Computed values

According to r2SCAN+rVV10, Tl4La3CeS8 in R-3m has an effective mass of electrons of 5.80 m_0.